Calculated properties

We ran HSE06 hybrid DFT on TiSi<sub>3</sub>O<sub>8</sub> (space group C2/m) and found that its theoretical smallest direct gap is 3.504 eV.